Simulation summary

formula & symmetry & theory & volume per atom [Å^3/atom] \\
\hline
In$_{2}$PAs & P3m1 & PBE & 28.0 \\
W$_{3}$VNb$_{2}$ & Cmmm & PBE & 16.2 \\